Calculated properties

According to HSE06, Sc2SSe2 (Immm, #71) (pressure: 1 GPa) has a calculated E_gap of 1.19 eV.

At the PBEsol level, iron nickel sulfide (FeNi3S4) (P-43m, #215) shows an electronic DOS in a window of about ±0.2 eV centered on the Fermi energy of 0.580 states/eV per atom, a spin polarization around the Fermi energy of 50.28 %, a Voigt–Reuss–Hill shear modulus of 28.82 GPa, a Young's modulus (Voigt–Reuss–Hill average) of 73.63 GPa, an elastic constant C11 of 106.6 GPa and an elastic constant C12 of 29.47 GPa.

According to PBEsol, Sc3Ir2In (P4/mmm) has a lowest zone-centre optic mode frequency (negative when imaginary) of 72.48 cm^-1, a phonon-limited in-plane resistivity ρab at 300 K of 21.97 μΩ cm, a phonon-induced electrical resistivity in the c direction at 300 K of 16.78 μΩ cm and a λep of 0.257.

At the r²SCAN+SOC level, InGeGaTe3 (I4mm, #107) (-1% (100) biaxial strain) shows an energy difference ΔE with respect to the unstrained lattice of 1.027 meV atom⁻¹ and an avg. in-plane stress (+ = tension) of -0.640 GPa.

According to DD-RSH-CAM, AlB2N3 (Imm2, #44) (+2% (010) biaxial strain) has a calculated E_gap of 5.35 eV.

According to PBEsol, Tl2LiIrCl6 (I4/m) has a ΘD (elastic) of 135.4 K.

At the HSE06 level, TiNbGe (I4/mmm) (on the lattice of TiVGe) shows a lowest zone-centre optic mode frequency (negative when imaginary) of 134.2 cm^-1.

According to r²SCAN+D3(BJ), NaHClBr (Cm, #8) has a formation enthalpy of -1.25 eV/atom.